First-principles data

We ran r2SCAN+rVV10 on HF adsorbed on AlN(10-10) with one NH2 on each top Al and one H on each top N (coverage 1.08 per nm², reacted: split into F (unbound) and H (on N), 1 F-H bond opened) (remark: not checked against measurements) and found that its energy of reactive adsorption from the gas phase, negative for exothermic adsorption is -1.12 eV.